Computed values

low-density amorphous InGaZnO4 (5.24 g/cm³), O atom (bonded to 1 In and 3 Zn at 1.89 to 2.40 Å), quenched structure 3, no defects | LAK on r2SCAN geometries (remark: such values missed their lab check; a learned potential made the glass) | quadrupole coupling C_Q of ¹⁷O: 2.64 MHz